{"formula": "SbI3/GeBi2Te4 vdW heterojunction", "xc": "r2SCAN+rVV10 with HSE06 band edges", "conduction band discontinuity ΔE_c (positive if higher in SbI3) [eV]": 0.761}
{"formula": "Pm-3n Nb3Te(110) on Im-3 CoSb3(110)", "xc": "r2SCAN+rVV10", "smallest cross-interface atomic separation [Å]": 2.54}
{"formula": "Zr5B6", "sg": "Cmmm", "xc": "r2SCAN", "N(E_F) [per eV per atom]": 0.43, "bare linear specific-heat coefficient γ_b [mJ/(mol K²)]": 11.2}
{"formula": "IrPtCa2O6", "sg": "C2/m", "case": "Mössbauer hyperfine parameters of 193Ir", "xc": "r2SCAN", "nuclear quadrupole splitting of Ir [mm/s]": 3.38, "principal component of the electric field gradient at the iridium site [×10²¹ V/m²]": 19.4, "EFG asymmetry parameter η at the Ir site": 0.90}
{"formula": "CuCo5Mg2B2", "sg": "Pbam", "xc": "r2SCAN with spin–orbit coupling", "B orbital magnetic moment (spin quantization axis along b) [Bohr magnetons]": 0.001, "local orbital moment on B for spin quantisation along the a axis [Bohr magnetons]": -0.003}
{"formula": "Pt14IrRh", "sg": "Amm2", "xc": "r2SCAN", "EFG asymmetry parameter η at the Rh site": 0.07, "principal component of the electric field gradient at the iridium site [×10²¹ V/m²]": 2.14, "EFG asymmetry parameter η at the Ir site": 0.44, "modulus of the iridium nuclear quadrupole coupling e²Qq/h [MHz]": 42.2, "highest NQR transition frequency for Ir [MHz]": 21.8}
{"formula": "TiPdP", "sg": "P-62m", "xc": "r2SCAN with spin–orbit coupling", "magneto-crystalline anisotropy energy density K_MCA [MJ/m³]": -0.37, "magnetic anisotropy energy (MAE) [meV per magnetic atom]": -0.099}
{"formula": "CaAuScSe3", "sg": "P21/m", "case": "holes", "xc": "HSE06 with spin–orbit coupling", "thermopower S with 1e+21 carriers/cm³ at 600 K [μV K⁻¹]": 4}
{"formula": "In2IrMg6", "sg": "Immm", "xc": "r2SCAN", "principal component of the electric field gradient at the iridium site [×10²¹ V/m²]": -6.67, "EFG asymmetry parameter η at the Ir site": 0.06, "modulus of the iridium nuclear quadrupole coupling e²Qq/h [MHz]": 132, "highest NQR transition frequency for Ir [MHz]": 65.8}
{"formula": "diamond cubic Si", "sg": "Fd-3m", "case": "Na on Si's site", "measured": "Si (Fd-3m): defect level below the conduction band 0.0315 eV (for Na, donor, electrical)", "xc": "DD-RSH-CAM", "(+/0) CTL above the VBM [eV]": 0.42, "(+/0) CTL below the CBM [eV]": 0.66}
{"formula": "Ca on CdZnTe2(001)", "xc": "r2SCAN with HSE06 band edges", "remark": "this method failed a lab check: a barrier's change between two contacts on one III–V crystal; this method failed a lab check: a barrier's change between two nitrides or other such compounds on Si or Ge", "Schottky barrier to the conduction band [eV]": -0.09}
{"formula": "Rb5Re2N6", "sg": "C2/c", "xc": "r2SCAN", "formation energy per atom [eV atom⁻¹]": -0.41}
{"formula": "ZnAuZrHf", "sg": "Amm2", "xc": "r2SCAN", "principal component of the electric field gradient at the gold site [×10²¹ V/m²]": 38.0, "EFG asymmetry parameter η at the Au site": 0.06, "modulus of the gold nuclear quadrupole coupling e²Qq/h [MHz]": 502, "highest NQR transition frequency for Au [MHz]": 251}
{"formula": "NiTaP8", "sg": "P-31c", "xc": "r2SCAN", "energy above the convex hull [meV atom⁻¹]": 36}
{"formula": "MgYSb2", "sg": "P4/nmm", "xc": "r2SCAN+rVV10", "density of states at the Fermi energy including spin-orbit interaction [per eV per atom]": 0.24}
{"formula": "antiperovskite Sr3GeO", "sg": "Pnma", "case": "mobile holes (h⁺)", "xc": "HSE06 with spin–orbit coupling", "(PF/τ)_max (900 K) [×10¹⁰ W/(m K² s)]": 33}